## BiSr₂PoO₆ (P2₁/c, #14)
r2SCAN results
DOS at the Fermi level (SOC included): 0.16 per eV per atom